## BiCsKS4Sc [P2/m, #10]
DFT (r2SCAN) results
cell volume per atom: 26.8 Å³ per atom